DFT results

Formula & Symmetry & System & Method & Distance from Ar to its nearest atom (in the bulk) [Å] & Löwdin charge of Ar (in the bulk) [e] \\
\hline
Ta & Im-3m & Ar on Ta's site at the ⟨100⟩ edge dislocation, b = ⟨100⟩, line direction ⟨011⟩, slip plane (011), defect spacing of 9.3 Å along the line & DFT-PBEsol & 2.62 & 0.54 \\